When WF3 (C2/m) (+0.8% (001) biaxial strain) is calculated with HSE, the calculated smallest direct gap is 1.084 eV. We ran optB86b-vdW on AlPSiS (P3m1) and found that its calculated smallest direct gap is 2.006 eV.